First-principles data

Q: What does DFT-r2SCAN give for MgAu2Al (Fm-3m)?
A: The formation energy per atom is -0.48 eV per atom.

Task: estimate the DFT-r2SCAN result for Mg5O3 (Immm, #71).
Answer: density ρ 2.87 g cm⁻³, energy relative to the most stable decomposition products 298 meV atom⁻¹ and cohesive energy (E_coh) 4.07 eV per atom